Simulation summary

According to DFT (r2SCAN), Li3BiS3 (space group R-3) has an atomic volume of 20.4 Å^3/atom.

According to DFT (r2SCAN), YMg3Pd2 intermetallic (space group Immm, #71) has a Vzz(Y) of 7.50 ×10²¹ V/m² and an Y quadrupolar asymmetry parameter ηQ of 0.19.